First-principles data

crystal, space group, system, functional, average DOS within approximately ±0.4 eV of the Fermi level [states/eV per atom]
TiMoS2Te2, No. 156, "tin incorporated on the titanium sublattice (Sn_Ti), 1-in-4 replacement", PBE+D2, 0.392
TaMoN, P4/nmm, "C substituting for N, 1 in 8", GGA-PBE, 0.286